Computed values

According to r²SCAN on r²SCAN+rVV10 geometries, a freestanding anatase-phase (I41/amd) TiO2 nanosheet with (001) faces and 6 cation layers (2×2 cell, with 1 H2O taken up on each face per 57 Å² cell) (remark: not checked against measurements; these methods wrongly put other TiO2 phases below rutile) has an energy relative to the bulk rutile (P42/mnm) phase and free H2O at 0 K of 194.8 meV per cation and an energy of the crystal that it was cut from relative to the bulk rutile (P42/mnm) phase of -42.5 meV per cation.